crystal & space group & case & method & remark & result \\
\hline
Na$_{3}$BS$_{3}$ & C2/c, #15 & holes & r²SCAN+SOC & - & absolute Seebeck coefficient S(T = 300 K) at doping level N = 1e+18 cm⁻³ 714 μV K⁻¹; absolute Seebeck coefficient S(T = 300 K) at doping level N = 1e+19 cm⁻³ 516 μV K⁻¹; absolute Seebeck coefficient S(T = 300 K) at doping level N = 1e+20 cm⁻³ 320 μV K⁻¹; absolute Seebeck coefficient S(T = 300 K) at doping level N = 1e+21 cm⁻³ 143 μV K⁻¹ \\
Rb$_{2}$PdC$_{2}$ & P-3m1, #164 & holes & HSE06+SOC & - & absolute Seebeck coefficient S(T = 300 K) at doping level N = 1e+18 cm⁻³ 717 μV K⁻¹; absolute Seebeck coefficient S(T = 300 K) at doping level N = 1e+19 cm⁻³ 519 μV K⁻¹; absolute Seebeck coefficient S(T = 300 K) at doping level N = 1e+20 cm⁻³ 319 μV K⁻¹; absolute Seebeck coefficient S(T = 300 K) at doping level N = 1e+21 cm⁻³ 114 μV K⁻¹ \\
RbBiSiS$_{4}$ & P2$_{1}$/c, #14 & holes & r²SCAN+SOC & - & absolute Seebeck coefficient S(T = 300 K) at doping level N = 1e+18 cm⁻³ 674 μV K⁻¹; absolute Seebeck coefficient S(T = 300 K) at doping level N = 1e+19 cm⁻³ 476 μV K⁻¹; absolute Seebeck coefficient S(T = 300 K) at doping level N = 1e+20 cm⁻³ 280 μV K⁻¹; absolute Seebeck coefficient S(T = 300 K) at doping level N = 1e+21 cm⁻³ 104 μV K⁻¹ \\
Sr(PF$_{6}$)F & P-1, #2 & mobile electrons & r²SCAN+SOC & - & absolute Seebeck coefficient S(T = 300 K) at doping level N = 1e+18 cm⁻³ -430 μV K⁻¹; absolute Seebeck coefficient S(T = 300 K) at doping level N = 1e+19 cm⁻³ -237 μV K⁻¹; absolute Seebeck coefficient S(T = 300 K) at doping level N = 1e+20 cm⁻³ -83 μV K⁻¹ \\
MgMoO$_{4}$·H$_{2}$O & P-1, #2 & holes & HSE06+SOC & The holes are so heavy that they may hop rather than move in bands, which the calculation assumes & absolute Seebeck coefficient S(T = 300 K) at doping level N = 1e+18 cm⁻³ 791 μV K⁻¹; absolute Seebeck coefficient S(T = 300 K) at doping level N = 1e+19 cm⁻³ 593 μV K⁻¹; absolute Seebeck coefficient S(T = 300 K) at doping level N = 1e+20 cm⁻³ 394 μV K⁻¹; absolute Seebeck coefficient S(T = 300 K) at doping level N = 1e+21 cm⁻³ 198 μV K⁻¹ \\
InGeTaO$_{6}$ & P-31c, #163 & holes & HSE06+SOC & - & absolute Seebeck coefficient S(T = 300 K) at doping level N = 1e+18 cm⁻³ 748 μV K⁻¹; absolute Seebeck coefficient S(T = 300 K) at doping level N = 1e+19 cm⁻³ 550 μV K⁻¹; absolute Seebeck coefficient S(T = 300 K) at doping level N = 1e+20 cm⁻³ 352 μV K⁻¹; absolute Seebeck coefficient S(T = 300 K) at doping level N = 1e+21 cm⁻³ 165 μV K⁻¹ \\
Cs2HgPdCl6 & I4/mmm & holes & HSE06+SOC & - & absolute Seebeck coefficient S(T = 300 K) at doping level N = 1e+18 cm⁻³ 606 μV K⁻¹; absolute Seebeck coefficient S(T = 300 K) at doping level N = 1e+19 cm⁻³ 408 μV K⁻¹; absolute Seebeck coefficient S(T = 300 K) at doping level N = 1e+20 cm⁻³ 212 μV K⁻¹; absolute Seebeck coefficient S(T = 300 K) at doping level N = 1e+21 cm⁻³ 49 μV K⁻¹ \\
ZnGa4As4S & R3m & electrons & HSE06+SOC & - & absolute Seebeck coefficient S(T = 300 K) at doping level N = 1e+18 cm⁻³ -190 μV K⁻¹; absolute Seebeck coefficient S(T = 300 K) at doping level N = 1e+19 cm⁻³ -63 μV K⁻¹; absolute Seebeck coefficient S(T = 300 K) at doping level N = 1e+20 cm⁻³ -53 μV K⁻¹ \\
GeF$_{2}$ & Pnma, #62 & mobile electrons & r²SCAN+SOC & - & absolute Seebeck coefficient S(T = 300 K) at doping level N = 1e+18 cm⁻³ -558 μV K⁻¹; absolute Seebeck coefficient S(T = 300 K) at doping level N = 1e+19 cm⁻³ -361 μV K⁻¹; absolute Seebeck coefficient S(T = 300 K) at doping level N = 1e+20 cm⁻³ -175 μV K⁻¹; absolute Seebeck coefficient S(T = 300 K) at doping level N = 1e+21 cm⁻³ -49 μV K⁻¹ \\
Zn$_{2}$Sn$_{2}$As$_{3}$P & C2, #5 & holes & r²SCAN+SOC & The undoped crystal's own electrons and holes change the coefficient by 10 μV/K or more up to 10¹⁸ per cm³ at 600 K and up to 10¹⁹ at 900 K, and the second set's often at heavier doping and lower temperature too. Those values hang on the gap, and on giving electrons and holes the same relaxation time. r2SCAN usually makes a gap too narrow. HSE06 gives these bands a gap of 0.95 eV & absolute Seebeck coefficient S(T = 300 K) at doping level N = 1e+18 cm⁻³ 420 μV K⁻¹; absolute Seebeck coefficient S(T = 300 K) at doping level N = 1e+19 cm⁻³ 240 μV K⁻¹; absolute Seebeck coefficient S(T = 300 K) at doping level N = 1e+20 cm⁻³ 105 μV K⁻¹; absolute Seebeck coefficient S(T = 300 K) at doping level N = 1e+21 cm⁻³ 40 μV K⁻¹ \\
Sr$_{2}$TaO$_{3}$N & Cmcm, #63 & holes & r²SCAN+SOC & - & absolute Seebeck coefficient S(T = 300 K) at doping level N = 1e+18 cm⁻³ 531 μV K⁻¹; absolute Seebeck coefficient S(T = 300 K) at doping level N = 1e+19 cm⁻³ 333 μV K⁻¹; absolute Seebeck coefficient S(T = 300 K) at doping level N = 1e+20 cm⁻³ 138 μV K⁻¹; absolute Seebeck coefficient S(T = 300 K) at doping level N = 1e+21 cm⁻³ 20 μV K⁻¹ \\
Ba2AuN & R-3m & electrons & HSE06+SOC & - & absolute Seebeck coefficient S(T = 300 K) at doping level N = 1e+18 cm⁻³ -432 μV K⁻¹; absolute Seebeck coefficient S(T = 300 K) at doping level N = 1e+19 cm⁻³ -239 μV K⁻¹; absolute Seebeck coefficient S(T = 300 K) at doping level N = 1e+20 cm⁻³ -86 μV K⁻¹; absolute Seebeck coefficient S(T = 300 K) at doping level N = 1e+21 cm⁻³ -28 μV K⁻¹ \\
TmCuGe & P6$_{3}$/mmc, #194 & mobile electrons & HSE06 & - & absolute Seebeck coefficient S(T = 300 K) at doping level N = 1e+18 cm⁻³ -11 μV K⁻¹; absolute Seebeck coefficient S(T = 300 K) at doping level N = 1e+19 cm⁻³ -11 μV K⁻¹; absolute Seebeck coefficient S(T = 300 K) at doping level N = 1e+20 cm⁻³ -11 μV K⁻¹; absolute Seebeck coefficient S(T = 300 K) at doping level N = 1e+21 cm⁻³ -11 μV K⁻¹ \\
Ag$_{2}$MgP$_{2}$S$_{6}$ & C2/c, #15 & mobile electrons & r²SCAN+SOC & - & absolute Seebeck coefficient S(T = 300 K) at doping level N = 1e+18 cm⁻³ -481 μV K⁻¹; absolute Seebeck coefficient S(T = 300 K) at doping level N = 1e+19 cm⁻³ -285 μV K⁻¹; absolute Seebeck coefficient S(T = 300 K) at doping level N = 1e+20 cm⁻³ -108 μV K⁻¹; absolute Seebeck coefficient S(T = 300 K) at doping level N = 1e+21 cm⁻³ -31 μV K⁻¹ \\
CdGaON & Pca2$_{1}$, #29 & mobile electrons & r²SCAN+SOC & The undoped crystal's own electrons and holes change the coefficient by 10 μV/K or more up to 10¹⁸ per cm³ at 900 K, and the second set's often at heavier doping and lower temperature too. Those values hang on the gap, and on giving electrons and holes the same relaxation time. r2SCAN usually makes a gap too narrow. HSE06 gives these bands a gap of 1.64 eV & absolute Seebeck coefficient S(T = 300 K) at doping level N = 1e+18 cm⁻³ -252 μV K⁻¹; absolute Seebeck coefficient S(T = 300 K) at doping level N = 1e+19 cm⁻³ -95 μV K⁻¹; absolute Seebeck coefficient S(T = 300 K) at doping level N = 1e+20 cm⁻³ -27 μV K⁻¹ \\
beta-PbF$_{2}$ & - & mobile electrons & HSE06+SOC & - & absolute Seebeck coefficient S(T = 300 K) at doping level N = 1e+18 cm⁻³ -587 μV K⁻¹; absolute Seebeck coefficient S(T = 300 K) at doping level N = 1e+19 cm⁻³ -389 μV K⁻¹; absolute Seebeck coefficient S(T = 300 K) at doping level N = 1e+20 cm⁻³ -199 μV K⁻¹; absolute Seebeck coefficient S(T = 300 K) at doping level N = 1e+21 cm⁻³ -59 μV K⁻¹ \\
Se2S & P1 & electrons & r²SCAN+SOC & - & absolute Seebeck coefficient S(T = 300 K) at doping level N = 1e+18 cm⁻³ -472 μV K⁻¹; absolute Seebeck coefficient S(T = 300 K) at doping level N = 1e+19 cm⁻³ -281 μV K⁻¹; absolute Seebeck coefficient S(T = 300 K) at doping level N = 1e+20 cm⁻³ -119 μV K⁻¹; absolute Seebeck coefficient S(T = 300 K) at doping level N = 1e+21 cm⁻³ -28 μV K⁻¹ \\
La$_{3}$BiTe$_{3}$ & R-3, #148 & mobile electrons & r²SCAN+SOC & The undoped crystal's own electrons and holes change the coefficient by 10 μV/K or more up to 10¹⁹ per cm³ at 600 K and up to 10²⁰ at 900 K, and the second set's often at heavier doping and lower temperature too. Those values hang on the gap, and on giving electrons and holes the same relaxation time. r2SCAN usually makes a gap too narrow. HSE06 gives these bands a gap of 0.49 eV & absolute Seebeck coefficient S(T = 300 K) at doping level N = 1e+18 cm⁻³ -456 μV K⁻¹; absolute Seebeck coefficient S(T = 300 K) at doping level N = 1e+19 cm⁻³ -264 μV K⁻¹; absolute Seebeck coefficient S(T = 300 K) at doping level N = 1e+20 cm⁻³ -106 μV K⁻¹; absolute Seebeck coefficient S(T = 300 K) at doping level N = 1e+21 cm⁻³ -35 μV K⁻¹ \\
Sr$_{3}$WN$_{4}$ & Pmn2$_{1}$, #31 & mobile electrons & r²SCAN+SOC & - & absolute Seebeck coefficient S(T = 300 K) at doping level N = 1e+18 cm⁻³ -522 μV K⁻¹; absolute Seebeck coefficient S(T = 300 K) at doping level N = 1e+19 cm⁻³ -325 μV K⁻¹; absolute Seebeck coefficient S(T = 300 K) at doping level N = 1e+20 cm⁻³ -140 μV K⁻¹; absolute Seebeck coefficient S(T = 300 K) at doping level N = 1e+21 cm⁻³ -30 μV K⁻¹ \\
CuHgInTe3 & Cm & holes & r²SCAN+SOC & The undoped crystal's own electrons and holes change the coefficient by 10 μV/K or more up to 10¹⁹ per cm³ at 300 K, up to 10¹⁹ at 600 K and up to 10²⁰ at 900 K, and the second set's often at heavier doping and lower temperature too. Those values, of which some even have their sign reversed, hang on the gap, and on giving electrons and holes the same relaxation time. r2SCAN usually makes a gap too narrow. HSE06 gives these bands a gap of 0.34 eV & absolute Seebeck coefficient S(T = 300 K) at doping level N = 1e+18 cm⁻³ -5 μV K⁻¹; absolute Seebeck coefficient S(T = 300 K) at doping level N = 1e+19 cm⁻³ 186 μV K⁻¹; absolute Seebeck coefficient S(T = 300 K) at doping level N = 1e+20 cm⁻³ 93 μV K⁻¹; absolute Seebeck coefficient S(T = 300 K) at doping level N = 1e+21 cm⁻³ 31 μV K⁻¹ \\
rock salt YSb & - & mobile electrons & HSE06+SOC & - & absolute Seebeck coefficient S(T = 300 K) at doping level N = 1e+18 cm⁻³ -9 μV K⁻¹; absolute Seebeck coefficient S(T = 300 K) at doping level N = 1e+19 cm⁻³ -9 μV K⁻¹; absolute Seebeck coefficient S(T = 300 K) at doping level N = 1e+20 cm⁻³ -9 μV K⁻¹; absolute Seebeck coefficient S(T = 300 K) at doping level N = 1e+21 cm⁻³ -10 μV K⁻¹ \\
Y3Mg2Sb3O14 & R-3m & electrons & r²SCAN+SOC & - & absolute Seebeck coefficient S(T = 300 K) at doping level N = 1e+18 cm⁻³ -381 μV K⁻¹; absolute Seebeck coefficient S(T = 300 K) at doping level N = 1e+19 cm⁻³ -192 μV K⁻¹; absolute Seebeck coefficient S(T = 300 K) at doping level N = 1e+20 cm⁻³ -59 μV K⁻¹ \\
beta-CdC$_{2}$O$_{4}$ & - & mobile electrons & HSE06+SOC & - & absolute Seebeck coefficient S(T = 300 K) at doping level N = 1e+18 cm⁻³ -740 μV K⁻¹; absolute Seebeck coefficient S(T = 300 K) at doping level N = 1e+19 cm⁻³ -541 μV K⁻¹; absolute Seebeck coefficient S(T = 300 K) at doping level N = 1e+20 cm⁻³ -344 μV K⁻¹; absolute Seebeck coefficient S(T = 300 K) at doping level N = 1e+21 cm⁻³ -158 μV K⁻¹ \\
PbZrO$_{4}$ & I4$_{1}$/a, #88 & mobile electrons & r²SCAN+SOC & - & absolute Seebeck coefficient S(T = 300 K) at doping level N = 1e+18 cm⁻³ -385 μV K⁻¹; absolute Seebeck coefficient S(T = 300 K) at doping level N = 1e+19 cm⁻³ -197 μV K⁻¹; absolute Seebeck coefficient S(T = 300 K) at doping level N = 1e+20 cm⁻³ -62 μV K⁻¹ \\
CaHAsO4·2H2O & Cc & electrons & HSE06+SOC & - & absolute Seebeck coefficient S(T = 300 K) at doping level N = 1e+18 cm⁻³ -408 μV K⁻¹; absolute Seebeck coefficient S(T = 300 K) at doping level N = 1e+19 cm⁻³ -217 μV K⁻¹; absolute Seebeck coefficient S(T = 300 K) at doping level N = 1e+20 cm⁻³ -70 μV K⁻¹ \\
InAlS$_{3}$ & Cmc2$_{1}$, #36 & mobile electrons & r²SCAN+SOC & - & absolute Seebeck coefficient S(T = 300 K) at doping level N = 1e+18 cm⁻³ -486 μV K⁻¹; absolute Seebeck coefficient S(T = 300 K) at doping level N = 1e+19 cm⁻³ -291 μV K⁻¹; absolute Seebeck coefficient S(T = 300 K) at doping level N = 1e+20 cm⁻³ -122 μV K⁻¹; absolute Seebeck coefficient S(T = 300 K) at doping level N = 1e+21 cm⁻³ -39 μV K⁻¹ \\
CsAuF$_{4}$ & Immm, #71 & holes & HSE06+SOC & - & absolute Seebeck coefficient S(T = 300 K) at doping level N = 1e+18 cm⁻³ 675 μV K⁻¹; absolute Seebeck coefficient S(T = 300 K) at doping level N = 1e+19 cm⁻³ 477 μV K⁻¹; absolute Seebeck coefficient S(T = 300 K) at doping level N = 1e+20 cm⁻³ 278 μV K⁻¹; absolute Seebeck coefficient S(T = 300 K) at doping level N = 1e+21 cm⁻³ 85 μV K⁻¹ \\
CsReF$_{8}$ & P4/nmm, #129 & mobile electrons & HSE06+SOC & The electrons are so heavy that they may hop rather than move in bands, which the calculation assumes & absolute Seebeck coefficient S(T = 300 K) at doping level N = 1e+18 cm⁻³ -801 μV K⁻¹; absolute Seebeck coefficient S(T = 300 K) at doping level N = 1e+19 cm⁻³ -603 μV K⁻¹; absolute Seebeck coefficient S(T = 300 K) at doping level N = 1e+20 cm⁻³ -404 μV K⁻¹; absolute Seebeck coefficient S(T = 300 K) at doping level N = 1e+21 cm⁻³ -200 μV K⁻¹ \\
GeTe & Pnma, #62 & mobile electrons & HSE06+SOC & - & absolute Seebeck coefficient S(T = 300 K) at doping level N = 1e+18 cm⁻³ -453 μV K⁻¹; absolute Seebeck coefficient S(T = 300 K) at doping level N = 1e+19 cm⁻³ -257 μV K⁻¹; absolute Seebeck coefficient S(T = 300 K) at doping level N = 1e+20 cm⁻³ -84 μV K⁻¹; absolute Seebeck coefficient S(T = 300 K) at doping level N = 1e+21 cm⁻³ -30 μV K⁻¹ \\
LaYS$_{2}$F$_{2}$ & P4mm, #99 & mobile electrons & r²SCAN+SOC & - & absolute Seebeck coefficient S(T = 300 K) at doping level N = 1e+18 cm⁻³ -406 μV K⁻¹; absolute Seebeck coefficient S(T = 300 K) at doping level N = 1e+19 cm⁻³ -215 μV K⁻¹; absolute Seebeck coefficient S(T = 300 K) at doping level N = 1e+20 cm⁻³ -70 μV K⁻¹ \\
PN$_{2}$H & P2$_{1}$2$_{1}$2$_{1}$, #19 & holes & r²SCAN+SOC & - & absolute Seebeck coefficient S(T = 300 K) at doping level N = 1e+18 cm⁻³ 542 μV K⁻¹; absolute Seebeck coefficient S(T = 300 K) at doping level N = 1e+19 cm⁻³ 346 μV K⁻¹; absolute Seebeck coefficient S(T = 300 K) at doping level N = 1e+20 cm⁻³ 162 μV K⁻¹; absolute Seebeck coefficient S(T = 300 K) at doping level N = 1e+21 cm⁻³ 46 μV K⁻¹ \\
AgPb$_{2}$Br$_{5}$ & C2/c, #15 & holes & r²SCAN+SOC & - & absolute Seebeck coefficient S(T = 300 K) at doping level N = 1e+18 cm⁻³ 555 μV K⁻¹; absolute Seebeck coefficient S(T = 300 K) at doping level N = 1e+19 cm⁻³ 357 μV K⁻¹; absolute Seebeck coefficient S(T = 300 K) at doping level N = 1e+20 cm⁻³ 161 μV K⁻¹; absolute Seebeck coefficient S(T = 300 K) at doping level N = 1e+21 cm⁻³ 26 μV K⁻¹ \\